An O atom (bonded to 4 In at 2.09 to 2.45 Å) in amorphous In2O3 (melt-quench model no. 7, without defects) was studied in LAK on r2SCAN geometries (remark: such values missed their lab check; a learned potential made the glass; the sign means little, as η is near 1), where its quadrupole coupling C_Q of ¹⁷O equals -2.55 MHz.
An O atom (bonded to 2 Ga and 1 Zn; 3.78 Å from the defect) at interstitial H (charge -1; as H on metal; nearest metals Ga at 1.6 Å, Zn at 2.3 Å, Zn at 2.4 Å, Ga at 2.7 Å and Zn at 3.1 Å) in amorphous In-Ga-Zn oxide (In:Ga:Zn = 1:3:2) was studied in LAK on r2SCAN geometries (remark: such values missed their lab check; a learned potential made the glass; usually not the lowest form at this charge), where its quadrupole coupling C_Q of ¹⁷O equals 5.03 MHz.
Within r2SCAN with semicore states, an O atom (bonded to 4 Zn at 1.94 to 2.08 Å) in a-InZnO (In:Zn = 1:2) (melt-quench model no. 4, without defects) (remark: such values missed their lab check; a learned potential made the glass) is found to have a quadrupole coupling C_Q of ¹⁷O of 2.34 MHz.
An O atom (bonded to 3 In; 3.10 Å from the defect) at an O vacancy holding one H (charge -1; as H on metal; the missing O was bonded to 4 In; nearest metals In at 1.9 Å, In at 1.9 Å, In at 2.2 Å, In at 2.7 Å and In at 3.9 Å) in amorphous phase of In-Ga-Zn-O with 4:1:1 cation stoichiometry was studied in HSE06 on r2SCAN geometries (remark: such values missed their lab check; a learned potential made the glass; it may ionize in a larger cell; metals trap two of the electrons, and in HSE06 such forms are almost never as stable as charge +1), where its quadrupole coupling C_Q of ¹⁷O equals 5.44 MHz.
An O atom (bonded to 2 In and 2 Zn; 3.75 Å from the defect) at an O vacancy holding one H (charge +1; as H on metal; the missing O was bonded to 3 In and 1 Zn; nearest metals In at 1.8 Å, In at 2.0 Å, Zn at 2.2 Å, In at 2.4 Å and In at 3.4 Å) in amorphous In-Zn oxide (In:Zn = 5:1) was studied in HSE06 on r2SCAN geometries (remark: such values missed their lab check; a learned potential made the glass; includes a lasting rearrangement of the glass), where its quadrupole coupling C_Q of ¹⁷O equals 2.15 MHz.
An O atom (bonded to 1 In, 1 Ga and 1 Zn; 3.19 Å from the defect) at an O vacancy holding one H (charge -1; as H on metal; the missing O was bonded to 2 In and 2 Ga; nearest metals Ga at 1.6 Å, Ga at 1.7 Å, In at 2.5 Å, In at 2.9 Å and In at 3.5 Å) in amorphous phase of In-Ga-Zn-O with 3:2:1 cation stoichiometry was studied in LAK on r2SCAN geometries (remark: such values missed their lab check; a learned potential made the glass; metals trap two of the electrons, and in HSE06 such forms are almost never as stable as charge +1; includes a lasting rearrangement of the glass), where its quadrupole coupling C_Q of ¹⁷O equals 4.47 MHz.
An O atom (bonded to 3 In at 2.00 to 2.05 Å) in amorphous In-Ga oxide (In:Ga = 1:1) (defect-free, quenched sample 6) was studied in r2SCAN with semicore states (remark: such values missed their lab check; a learned potential made the glass), where its quadrupole coupling C_Q of ¹⁷O equals 5.96 MHz.
An O atom (bonded to 4 In; 3.80 Å from the defect) at an O vacancy (charge 0; the missing O was bonded to 4 In; nearest metals In at 1.7 Å, In at 2.2 Å, In at 2.4 Å, In at 2.8 Å and In at 3.3 Å) in a-InGaO (In:Ga = 3:1) was studied in LAK on r2SCAN geometries (remark: such values missed their lab check; a learned potential made the glass; it may ionize in a larger cell), where its quadrupole coupling C_Q of ¹⁷O equals -2.53 MHz.
Within r2SCAN, an O atom (bonded to 4 Zn; 3.97 Å from the defect) at interstitial H (charge -1; as H on metal; nearest metals Zn at 1.7 Å, Zn at 1.8 Å, Ga at 3.0 Å, Ga at 3.1 Å and Ga at 3.1 Å) in amorphous Ga-Zn oxide (Ga:Zn = 1:1) (remark: such values missed their lab check; a learned potential made the glass; usually not the lowest form at this charge) is found to have a quadrupole coupling C_Q of ¹⁷O of -2.37 MHz and a field-gradient asymmetry η of 0.70.
An O atom (bonded to 1 In and 2 Ga; 2.86 Å from the defect) at interstitial H (charge -1; as a hydroxyl; nearest metals Ga at 2.4 Å, Ga at 2.5 Å, In at 2.6 Å, Ga at 2.8 Å and In at 3.2 Å) in amorphous phase of In-Ga-Zn-O with 2:3:1 cation stoichiometry was studied in LAK on r2SCAN geometries (remark: such values missed their lab check; a learned potential made the glass; the structure isn't a minimum in HSE06; metals trap two of the electrons, and in HSE06 such forms are almost never as stable as charge +1), where its quadrupole coupling C_Q of ¹⁷O equals 3.81 MHz.
An O atom (bonded to 2 In and 1 Ga; 3.40 Å from the defect) at interstitial H (charge +1; as a hydroxyl; nearest metals In at 2.4 Å, In at 2.4 Å, In at 2.7 Å, Ga at 2.7 Å and Ga at 2.9 Å) in amorphous In-Ga oxide (In:Ga = 2:1) was studied in LAK on r2SCAN geometries (remark: such values missed their lab check; a learned potential made the glass), where its quadrupole coupling C_Q of ¹⁷O equals 4.78 MHz.
Within LAK on r2SCAN geometries, an O atom (bonded to 2 Ga and 1 Zn at 1.82 to 2.06 Å) in amorphous Ga-Zn oxide (Ga:Zn = 2:1) (defect-free, quenched sample 8) (remark: such values missed their lab check; a learned potential made the glass; the sign means little, as η is near 1) is found to have a quadrupole coupling C_Q of ¹⁷O of -5.00 MHz.
An O atom (bonded to 1 In and 2 Ga; 3.39 Å from the defect) at an O vacancy (charge +2; the missing O was bonded to 2 Ga and 1 Zn; nearest metals Zn at 2.6 Å, Ga at 2.9 Å, Ga at 3.0 Å, Zn at 3.1 Å and Zn at 3.2 Å) in amorphous phase of In-Ga-Zn-O with 1:1:2 cation stoichiometry was studied in LAK on r2SCAN geometries (remark: such values missed their lab check; a learned potential made the glass; includes a lasting rearrangement of the glass), where its quadrupole coupling C_Q of ¹⁷O equals 6.34 MHz.
An O atom (neighbours In at 2.03 Å (which has 4 O), In at 2.05 Å (4 O), In at 2.17 Å (6 O); 2.59 Å from the defect) at an O vacancy (charge +2; the missing O was bonded to 4 In; nearest metals In at 2.4 Å, In at 2.5 Å, In at 2.5 Å, In at 2.7 Å and Zn at 3.5 Å) in a-InZnO (In:Zn = 2:1) was studied in HSE06 on r2SCAN geometries (remark: such values missed their lab check; a learned potential made the glass), where its quadrupole coupling C_Q of ¹⁷O equals 3.95 MHz and its field-gradient asymmetry η equals 0.16.
Within HSE06 on r2SCAN geometries, an O atom (bonded to 3 Ga; 3.44 Å from the defect) at an O vacancy (charge +2; the missing O was bonded to 3 Ga and 1 Zn; nearest metals Ga at 1.9 Å, Ga at 2.3 Å, Zn at 2.5 Å, Ga at 2.8 Å and Ga at 3.0 Å) in amorphous Ga-Zn oxide (Ga:Zn = 5:1) (remark: such values missed their lab check; a learned potential made the glass; includes a lasting rearrangement of the glass) is found to have a quadrupole coupling C_Q of ¹⁷O of 6.56 MHz.
An O atom (bonded to 3 In and 1 Zn; 3.48 Å from the defect) at interstitial H (charge +1; as a hydroxyl; nearest metals Zn at 2.6 Å, In at 2.6 Å, Ga at 2.6 Å, In at 2.7 Å and Zn at 2.8 Å) in amorphous InGaZnO4 was studied in LAK on r2SCAN geometries (remark: such values missed their lab check; a learned potential made the glass; includes a lasting rearrangement of the glass), where its quadrupole coupling C_Q of ¹⁷O equals 4.23 MHz.
Within r2SCAN, an O atom (bonded to 3 Ga; 2.68 Å from the defect) (the lower in coupling of 2 such) at an O vacancy holding one H (charge +1; as H on metal; the missing O was bonded to 1 In and 2 Ga; nearest metals Ga at 1.8 Å, Ga at 1.9 Å, In at 2.4 Å, Ga at 3.2 Å and Ga at 3.5 Å) in amorphous phase of In-Ga-Zn-O with 1:4:1 cation stoichiometry (remark: such values missed their lab check; a learned potential made the glass) is found to have a quadrupole coupling C_Q of ¹⁷O of 6.04 MHz and a field-gradient asymmetry η of 0.47.
An O atom (bonded to 3 Ga; 2.46 Å from the defect) at an O vacancy holding two H (charge 0; as two H on metals; the missing O was bonded to 3 Ga; nearest metals Ga at 1.6 Å, Ga at 2.0 Å, Ga at 2.1 Å, Ga at 3.0 Å and Ga at 3.6 Å) in amorphous Ga2O3 was studied in LAK on r2SCAN geometries (remark: such values missed their lab check; a learned potential made the glass), where its quadrupole coupling C_Q of ¹⁷O equals 5.26 MHz.
Within HSE06 on r2SCAN geometries, an O atom (bonded to 3 In; 1.79 Å from the defect) at interstitial H (charge +1; as a hydroxyl; nearest metals In at 2.4 Å, In at 2.6 Å, In at 2.7 Å, In at 2.8 Å and In at 3.1 Å) in amorphous phase of In-Ga-Zn-O with 10:1:1 cation stoichiometry (remark: such values missed their lab check; a learned potential made the glass) is found to have a quadrupole coupling C_Q of ¹⁷O of 3.99 MHz.
Within r2SCAN, an O atom (bonded to 2 In and 1 Zn; 3.10 Å from the defect) at an O vacancy (charge +2; the missing O was bonded to 1 In, 1 Ga and 1 Zn; nearest metals Zn at 2.7 Å, Zn at 2.7 Å, Ga at 2.8 Å, In at 3.1 Å and Ga at 3.6 Å) in amorphous phase of In-Ga-Zn-O with 2:1:2 cation stoichiometry (remark: such values missed their lab check; a learned potential made the glass; includes a lasting rearrangement of the glass) is found to have a quadrupole coupling C_Q of ¹⁷O of 4.60 MHz and a field-gradient asymmetry η of 0.08.
Within LAK on r2SCAN geometries, an O atom (bonded to 2 In and 2 Zn at 1.97 to 2.27 Å) in a-InZnO (In:Zn = 1:1) (melt-quench model no. 6, without defects) (remark: such values missed their lab check; a learned potential made the glass) is found to have a quadrupole coupling C_Q of ¹⁷O of 3.56 MHz.
Within LAK on r2SCAN geometries, an O atom (bonded to 1 Ga and 3 Zn at 1.87 to 2.11 Å) in amorphous In-Ga-Zn oxide (In:Ga:Zn = 5:1:3) (defect-free, quenched sample 5) (remark: such values missed their lab check; a learned potential made the glass; the sign means little, as η is near 1) is found to have a quadrupole coupling C_Q of ¹⁷O of -2.68 MHz.
An O atom (of a hydroxyl; neighbours Ga at 1.88 Å (which has 3 O), Ga at 1.96 Å (5 O); H at 0.987 Å; 0.99 Å from the defect) at interstitial H (charge -1; as a hydroxyl; nearest metals Zn at 2.4 Å, Ga at 2.5 Å, Ga at 2.5 Å, Ga at 2.6 Å and Zn at 3.3 Å) in amorphous In-Ga-Zn oxide (In:Ga:Zn = 2:1:3) was studied in HSE06 on r2SCAN geometries (remark: such values missed their lab check; a learned potential made the glass; metals trap two of the electrons, and in HSE06 such forms are almost never as stable as charge +1; includes a lasting rearrangement of the glass), where its quadrupole coupling C_Q of ¹⁷O equals 7.04 MHz and its field-gradient asymmetry η equals 0.47.
An O atom (bonded to 4 Zn at 1.91 to 2.06 Å) in amorphous phase of In-Ga-Zn-O with 1:1:4 cation stoichiometry (melt-quench model no. 6, without defects) was studied in r2SCAN with semicore states (remark: such values missed their lab check; a learned potential made the glass), where its quadrupole coupling C_Q of ¹⁷O equals 1.73 MHz.